formula	space group	system	functional	remark	energy of substitution [eV]
galena (PbS)	Fm-3m	W at the Pb position, 1 out of 16	DFT (r2SCAN)	-	3.35
bcc Mo	-	Zr on a lattice site, 1 out of 32	r2SCAN+D3(BJ)	doubtful	-0.20
ordered Hf₀.₆Zr₀.₄N	I4/mmm	C at the N position (next to 1 Hf and 5 Zr), 1 out of 25	DFT-PBEsol	-	1.70
Y₈ZnAs₃Te₄	R-3m	Si at the As position, 1 out of 6	DFT (r2SCAN)	-	1.83
AuSiAs	P1	Bi at the Si position (site 2 of 2), 1 out of 12	DFT-PBEsol	-	1.28
CuInSiTe₄	I-4	Co at the Cu position, 1 out of 5	MACE-MPA-0 (machine-learned potential)	-	0.77
CdHg₂SSe₂	Cm	As at the S position, 1 out of 6	DFT-PBEsol	-	1.63
LaCuO3	R-3c	Cl substituting for O, 1 in 24	DFT (LDA)	doubtful: it includes the strain energy of another functional's geometry	2.21
MgSc₂In	Cmcm	Pb at the In position, 1 out of 12	DFT (LDA)	doubtful: it includes the strain energy of another functional's geometry	-0.13
WAlO₄	C2/m	Hf at the Al position, 1 out of 6	r2SCAN+rVV10	doubtful: the cell's symmetry or starting geometry may have kept it from a lower structure	0.41
ScZr₅Zn₄	P4/mmm	Ga at the Zn position (site 1 of 2), 1 out of 16	r2SCAN+D3(BJ)	-	-0.60
Ba3SrNb2O9	P-3m1	C substituting for O (6-fold site), 1 in 18	MACE-MPA-0+D3(BJ) (machine-learned potential)	-	7.53
Na₂B₂Se₇	P-1	K at the Na position, 1 out of 8	DFT-PBEsol	-	-0.44
SnSi₁₁	Pm	As at the Si position (site 6 of 11), 1 out of 22	PET-MAD-S 1.6 (machine-learned potential)	-	0.13
Pb₃Sn₃SeTe₅	P2/m	Bi at the Pb position (next to 6 Te), 1 out of 6	hybrid DFT (HSE06)	-	1.17
tetragonal scheelite BiVO₄	-	Zn at the Bi position, 1 out of 4	DFT-PBEsol	-	2.49